Calculated properties

[DFT (r2SCAN)] zinc-blende Si₀.₅Ge₀.₅ (F4̄3m), C interstitial defect, ordered alloy, lowest-energy configuration for each charge state (remark: not checked against measurements): transition level above valence band (+1/0) = 0.08 eV, pressure coefficient of the transition level's height above the valence band (+1/0) = -9 meV/GPa, pressure coefficient of the transition level's depth below the conduction band (+1/0) = -8 meV/GPa
[DD-RSH-CAM] tetragonal lead titanium oxide, Ge dopant on a Pb site: transition level above valence band (+2/0) = 1.55 eV, transition level below conduction band (+2/0) = 2.33 eV
[dielectric-dependent range-separated hybrid r²SCAN] Li adatom on a freestanding 2H-MoSe₂ monolayer (remark: such values missed their lab check): transition level above valence band (+1/0) = 1.71 eV, transition level below conduction band (+1/0) = 0.73 eV, transition level relative to the vacuum level (+1/0) = -4.28 eV
[DD-r²SCAN] sapphire (aluminium oxide), Au interstitial defect, spin state with total moment 0 μB for defect charge +1 and 1 μB for defect charge 0, metastable form of the defect at charge +1 (remark: one charge is never the lowest (negative U)): transition level above valence band (+1/0) = 6.75 eV, transition level below conduction band (+1/0) = 3.40 eV
[r²SCAN with HSE06 band edges] rutile magnesium difluoride (P4₂/mnm), O dopant on a F site (remark: the carriers may be the host's own; a charge may not be stable; the host's gap may be too narrow; this method missed its lab check): transition level above valence band (+1/0) = 1.39 eV, transition level below conduction band (+1/0) = 8.08 eV
[r²SCAN with HSE06 band edges + a hydrogenic model with r²SCAN's band mass] bixbyite In2O3 (Ia-3), Ge on In's site, on the 8a site with 6 O neighbours at a mean 2.18 Å (remark: the host's gap may be too narrow; this method missed its lab check): transition level above valence band (+1/0) = 2.58 eV, transition level below conduction band (+1/0) = 0.03 eV
[DD-RSH-CAM] zinc-blende indium(III) arsenide, B interstitial defect (remark: a charge may not be stable; a lower state may be missing; spin-orbit coupling matters here, and is left out; this method missed its lab check): transition level above valence band (+3/+1) = 0.13 eV, transition level below conduction band (+3/+1) = 0.40 eV
[DD-r²SCAN] wurtzite aluminium nitride (P6₃mc), complex formed by a Ga dopant on an Al site and an O dopant on a N site, ground-state configuration in each charge state (remark: not checked against measurements): transition level above valence band (+1/-1) = 5.17 eV, pressure coefficient of the transition level's height above the valence band (+1/-1) = 17 meV/GPa, pressure coefficient of the transition level's depth below the conduction band (+1/-1) = 27 meV/GPa
[HISS] diamond cubic Si (Fd-3m), Ag on Si's site, net spin 2 μB at charge +1 and 1 μB at charge 0 (remark: the spin is unsure; this method missed its lab check): transition level above valence band (+1/0) = 0.38 eV, transition level below conduction band (+1/0) = 1.04 eV; vs experiment: Si (Fd-3m): defect level above the valence band 0.32 eV (for Ag, donor), defect level below the conduction band 0.79 eV (for Ag, donor)
[DD-r²SCAN] β-trisilicon tetranitride, complex formed by a H interstitial defect and an O interstitial defect, spin state with total moment 1 μB for defect charge 0 and 0 μB for defect charge -1, metastable form of the defect at charge -1 (remark: one charge is never the lowest (negative U)): transition level above valence band (0/-1) = 1.90 eV, transition level below conduction band (0/-1) = 5.05 eV
[HSE06 on r²SCAN geometries] extra aluminum atom in CH₂-bridged organosilicate glass (SiCOH) with a CH₂ bridge fraction of 0.25, averaged over the lowest-energy site in each cell (remark: not checked against measurements; the glass is a bond-switching model): transition level above valence band (+3/+1) = 0.85 eV, transition level above valence band (+1/0) = 4.53 eV
[r²SCAN+rVV10 on r²SCAN geometries] an extra Ru atom in amorphous MgSiO3, mean over cells' lowest sites (remark: not checked against measurements; a learned potential made the glass): transition level above valence band (+3/+2) = 1.28 eV, transition level above valence band (+2/+1) = 1.65 eV, transition level above valence band (+1/-1) = 2.79 eV